DFT results

zinc-blende CdTe (F-43m) | DFT (PBEsol) | n_e − n_o: 0.000
YCuOTe (P4/nmm) | DFT (r2SCAN) (remark: doubtful: two programs disagree under PBEsol) | n_e − n_o: -0.196
ordered Sc0.25In0.25Al0.5N (P-4m2) | DFT (PBEsol) (remark: doubtful: two programs disagree under PBEsol) | n_e − n_o: 0.035
LaBiAl2O6 (R3), (0001) biaxial strain, ε_∥ = +3%, ε_⊥ = 0 | DFT (PBEsol) (remark: doubtful) | n_e − n_o: -0.049
Ca2CdTe3 (P-3m1), constrained to the Ca2MgTe3 lattice | DFT (r2SCAN) (remark: doubtful: two programs disagree under PBEsol) | n_e − n_o: -0.040
ordered LiMg0.25Zn0.75As (P-43m) | DFT (PBEsol) | n_e − n_o: 0.000
Sr2MoWO8 (I-4) | DFT (PBEsol) | n_e − n_o: 0.013
sphalerite ZnSe, pressure: 0.5 GPa | DFT (PBEsol) | n_e − n_o: 0.000